First-principles data

| Formula | Space group | System | Functional | Remark | Typical Fe–Fe NN distance [Å] | Typical interatomic distance from iron to the closest silicon atom [Å] | Typical Si–Si NN distance [Å] |
|---|---|---|---|---|---|---|---|
| iron disilicide | P4/mmm, no. 123 | randomly distributed substitutional Si on Fe sites, 19% of Fe sites or 6.2 defects per 100 total sites, initial magnetic moments parallel | GGA-PBEsol | a cell changed shape, which a film might not allow | 2.69 | 2.28 | 2.36 |